- Sn at the Σ3 (110) twist grain boundary in bcc Mo, one solute atom per 0.84 nm²: RPBE (remark: the same calculation in r2SCAN missed its lab check) lowest segregation energy, referenced to a substitutional site in bulk Mo (negative values favour segregation) -0.13 eV